Calculated properties

DFT (r2SCAN) run on monoclinic CuAl in C2/m, monoclinic, vacancy–hydrogen defect pair (Vac_Cu–H_i), V_Cu on Wyckoff 4i with nearest neighbor Al at 2.49 Å, β = 125° (remark: not checked against measurements) finished: ΔEf relative to the most stable H site (Cu-rich limit set by E_f = 0 for a native defect) = 0.25 eV, ΔEf relative to the most stable H site (Al-rich limit set by E_f = 0 for a native defect) = 0.00 eV, formation energy above that of the most favorable H site, for chemical potentials at the middle of their allowed range = 0.02 eV